Computed values

When neutral antisite As on the Pd sublattice (10-fold site) in Ca2Pd6As3 [P31m, no. 157] (33-atom cell, from the pure elements) is calculated with r2SCAN, the formation energy is 0.6 eV. We ran HSE06 on neutral antisite Ni on the Al sublattice (next to 4 Al, 4 Nb and 4 Ni) in NbMoNi2Al4 [P-4m2, no. 115] (32-atom cell, from the pure elements) (remark: doubtful: it includes the strain energy of another functional's geometry) and found that its formation energy is 0.4 eV. We ran MACE-MPA-0 (machine-learned potential) on neutral antisite Ag on the Pt sublattice (site 4 of 4) in Y2Pt9Ag [P4/mmm, no. 123] (24-atom cell, from the pure elements) and found that its formation energy is 0.2 eV. When a neutral F vacancy (4-fold site) in Fr3LuF6 [I4/m, no. 87] (30-atom cell, from the pure elements) is calculated with HSE06 (remark: doubtful: it includes the strain energy of another functional's geometry), the formation energy is 6.4 eV. When a neutral Rh vacancy in NiRh2Al3 [P-3m1] (36-atom cell, from the pure elements) is calculated with SevenNet-0 (machine-learned potential), the formation energy is 1.9 eV. We ran HSE06+D3(BJ) on a neutral O vacancy in TeOSe [P21/m] (24-atom cell, from the pure elements) (remark: doubtful: it includes the strain energy of another functional's geometry) and found that its formation energy is 2.1 eV. We ran rVV10 on a neutral Te vacancy in Hf2Se3Te [Pm, no. 6] (24-atom cell, from the pure elements) and found that its formation energy is 2.4 eV. We ran HSE06 on a neutral Cu vacancy (site 1 of 2) in TiCu3S4 [I-42m, no. 121] (32-atom cell, from the pure elements) (remark: doubtful: it includes the strain energy of another functional's geometry) and found that its formation energy is 2.0 eV.